First-principles data

Formula  System  Functional  Remark  C_Q (e²qQ/h) of ⁷¹Ga [MHz]  Quadrupolar asymmetry
amorphous-phase InGaZnO4  Ga atom (bonded to 4 O; 3.24 Å from the defect) at interstitial H (charge +1; as a hydroxyl; nearest metals Ga at 2.4 Å, Ga at 2.5 Å, Zn at 2.7 Å, Ga at 3.0 Å and Ga at 3.1 Å)  r²SCAN  such values missed their lab check; a learned potential made the glass  10.4  0.24